DFT results

Compound  Space group  Functional  Remark  Result
Na2InAlSe4 (sodium indium aluminum selenide)  I-4, no. 82  DFT-r2SCAN  without LO-TO splitting  highest Γ-point phonon frequency 364 cm⁻¹
RbScCdF6 (rubidium scandium cadmium fluoride)  P312, no. 149  DFT-PBEsol  doubtful  hole effective mass (harmonic mean over directions) 7.275 m₀